hexagonal GaN, substitutional F on the N site neighboring substitutional Ca on the Ga site, charge 0, spin 1/2, about C1 symmetry, nucleus: Ga with 3 N at 1.96 Å, with the most spin
functional: HSE06
remark: this charge is never the stable one
C_Q(⁶⁹Ga): 23.1 MHz
electric field gradient asymmetry parameter: 0.09
∫(ρ↑ − ρ↓) dV over the atom's Voronoi cell: 0.413 electrons
s-projected spin magnetization within the atom's PAW sphere: 0.109 electrons
integrated p spin density inside the atomic PAW sphere: 0.153 electrons
d contribution to the site's PAW-sphere spin magnetisation: 0.007 electrons

monoclinic Ga2O3, interstitial C, charge +1, spin 1/2, about C1 symmetry, nucleus: Ga with 3 O at 1.82 to 1.86 Å and 1 C at 1.89 Å, 1.89 Å from the atom with the most spin
functional: HSE06
remark: this charge is never the stable one; the sign means little, as η is near 1
C_Q(⁶⁹Ga): -34.2 MHz
electric field gradient asymmetry parameter: 0.94